DFT results

Task: estimate the r²SCAN+rVV10 result for C10H4Cl5NO2S in P-1.
Answer: formation energy per atom -0.03 eV per atom

Task: estimate the r²SCAN+rVV10 result for Cu2SiTe3 in Fdd2.
Answer: formation energy per atom -0.09 eV per atom

Q: What does DFT-r2SCAN give for Ag4 Ga2 Mg1 in I4/mmm?
A: The formation energy per atom is 0.02 eV per atom.

Q: What does DFT-r2SCAN give for Sc2ZrPd3 in P4/mmm?
A: The formation energy per atom is -0.80 eV per atom.

Task: estimate the DFT-r2SCAN result for Co5 Ni3 in I-4m2.
Answer: formation energy per atom -0.01 eV per atom

Q: What does DFT-r2SCAN give for Au1 La2 N1 Ru1 in P4/mmm?
A: The formation energy per atom is -0.90 eV per atom.

Q: What does DFT-r2SCAN give for LiCd4As3 in R-3m?
A: The formation energy per atom is -0.29 eV per atom.

Q: What does r²SCAN+rVV10 give for Ge1 Lu1 Rb1 S3 in P2_1/m?
A: The formation energy per atom is -1.52 eV per atom.

Task: estimate the DFT-r2SCAN result for F6 Hg1 Pd1 Tl2 in Fm-3m.
Answer: formation energy per atom -1.68 eV per atom

Task: estimate the r²SCAN+rVV10 result for H2 Hf1 O6 P2 in P-3.
Answer: formation energy per atom -2.36 eV per atom

Q: What does DFT-r2SCAN give for LaNi2Ga9 in P6/mmm?
A: The formation energy per atom is -0.30 eV per atom.

Task: estimate the DFT-r2SCAN result for As1 Ca1 N1 in P2_1/m.
Answer: formation energy per atom -0.80 eV per atom

Q: What does DFT-r2SCAN give for Fe1 Hf2 Ir9 in P4/mmm?
A: The formation energy per atom is -0.58 eV per atom.

Q: What does DFT-r2SCAN give for La2 Pt5 Zn3 in Ibam?
A: The formation energy per atom is -0.89 eV per atom.

Q: What does r²SCAN+rVV10 give for Cs3Cd2Br2Cl5 in I4/mmm?
A: The formation energy per atom is -1.86 eV per atom.

Q: What does DFT-r2SCAN give for Ba1 P1 Pd3 in P4/nmm?
A: The formation energy per atom is -0.81 eV per atom.

Q: What does DFT-r2SCAN give for Al2 Ni3 in P4/mmm?
A: The formation energy per atom is -0.52 eV per atom.

Task: estimate the DFT-r2SCAN result for B2 O6 Ru1 Sr1 in R-3.
Answer: formation energy per atom -2.33 eV per atom

Q: What does DFT-r2SCAN give for Cu1 Ge1 Pd1 Rh1 in F-43m?
A: The formation energy per atom is -0.33 eV per atom.

Task: estimate the r²SCAN+rVV10 result for Fr2 H2 Se1 in C2/c.
Answer: formation energy per atom -0.76 eV per atom

Task: estimate the DFT-r2SCAN result for As1 Ga1 Ni6 in P4/mmm.
Answer: formation energy per atom -0.22 eV per atom

Q: What does r²SCAN+rVV10 give for Bi1 Eu2 Rb2 Sb1 in P4mm?
A: The formation energy per atom is -0.86 eV per atom.

Q: What does r²SCAN+rVV10 give for In1 Se5 Sn1 Sr2 in Cmc2_1?
A: The formation energy per atom is -1.35 eV per atom.

Task: estimate the DFT-r2SCAN result for Mg7SCl12 in R-3.
Answer: formation energy per atom -2.08 eV per atom